- beta-Si3N4, Mg_Si–P_Si center, lowest-energy configuration for each charge state: HSE (remark: the supercell may bias an open shell's anisotropy; not checked against measurements) variation in defect formation energy with Fermi level at the top of the valence band, charge state +1, isotropic volume change of -1.5% 157 meV, variation in defect formation energy with Fermi level at the top of the valence band, charge state +1, isotropic volume change of +1.5% -161 meV, formation enthalpy change of the defect in charge state +1 with -2% equibiaxial strain in the (001) plane, Fermi energy at the valence-band edge 290 meV, formation enthalpy change of the defect in charge state +1 with +2% equibiaxial strain in the (001) plane, Fermi energy at the valence-band edge -385 meV, strain-induced shift in formation energy for the lowest-energy defect orientation, uniaxial stress along [100], -1% strain, q = +1, E_F = E_VBM 19 meV, strain-induced shift in formation energy for the lowest-energy defect orientation, uniaxial stress along [100], +1% strain, q = +1, E_F = E_VBM -75 meV
- monoclinic HfO2, Lu_Hf–W_Hf center, lowest-energy configuration for each charge state: HSE (remark: the supercell may bias an open shell's anisotropy; not checked against measurements) formation energy change ΔE_form of the defect in charge state 0 for a -1.5% hydrostatic change in cell volume 6 meV, formation energy change ΔE_form of the defect in charge state 0 for a +1.5% hydrostatic change in cell volume -5 meV, strain-induced shift in formation energy under -2% in-plane biaxial strain on (001), charge state q = 0 -24 meV, strain-induced shift in formation energy under +2% in-plane biaxial strain on (001), charge state q = 0 -12 meV, change in defect formation energy at -1% strain under uniaxial stress along [100], charge state 0 2 meV, change in defect formation energy at +1% strain under uniaxial stress along [100], charge state 0 -3 meV
- 4H-SiC (P6_3mc), F_C–Ti_Si center, lowest-energy configuration for each charge state: HSE (remark: not checked against measurements) variation in defect formation energy with Fermi level at the top of the valence band, charge state +1, isotropic volume change of -1.5% 158 meV, variation in defect formation energy with Fermi level at the top of the valence band, charge state +1, isotropic volume change of +1.5% -157 meV, formation enthalpy change of the defect in charge state +1 with -2% equibiaxial strain in the (001) plane, Fermi energy at the valence-band edge 389 meV, formation enthalpy change of the defect in charge state +1 with +2% equibiaxial strain in the (001) plane, Fermi energy at the valence-band edge -271 meV, strain-induced shift in formation energy for the lowest-energy defect orientation, uniaxial stress along [100], -1% strain, q = +1, E_F = E_VBM 96 meV, strain-induced shift in formation energy for the lowest-energy defect orientation, uniaxial stress along [100], +1% strain, q = +1, E_F = E_VBM -50 meV
- bixbyite In2O3 (Ia-3), Hf on In's site next to N on O's site, in its lowest form at each charge: HSE (remark: not checked against measurements) formation energy change ΔE_form of the defect in charge state 0 for a -1.5% hydrostatic change in cell volume 10 meV, formation energy change ΔE_form of the defect in charge state 0 for a +1.5% hydrostatic change in cell volume -8 meV, strain-induced change in formation energy of the defect in charge state 0, most favourable orientation, (001) biaxial strain of -2% 0 meV, strain-induced change in formation energy of the defect in charge state 0, most favourable orientation, (001) biaxial strain of +2% -30 meV, strain-induced shift in formation energy for the lowest-energy defect orientation, uniaxial stress along [110], -1% strain, q = 0 -6 meV, strain-induced shift in formation energy for the lowest-energy defect orientation, uniaxial stress along [110], +1% strain, q = 0 -11 meV
- GaP, Be_Ga defect, lowest-energy configuration for each charge state: HSE (remark: not checked against measurements) variation in defect formation energy with Fermi level at the top of the valence band, charge state -1, isotropic volume change of -1.5% -100 meV, variation in defect formation energy with Fermi level at the top of the valence band, charge state -1, isotropic volume change of +1.5% 94 meV, formation enthalpy change of the defect in charge state -1 with -2% equibiaxial strain in the (001) plane, Fermi energy at the valence-band edge -235 meV, formation enthalpy change of the defect in charge state -1 with +2% equibiaxial strain in the (001) plane, Fermi energy at the valence-band edge 3 meV, strain-induced shift in formation energy for charge state q = -1 with E_F at the valence band maximum, uniaxial stress along [110], ε = -1% -97 meV, strain-induced shift in formation energy for charge state q = -1 with E_F at the valence band maximum, uniaxial stress along [110], ε = +1% 1 meV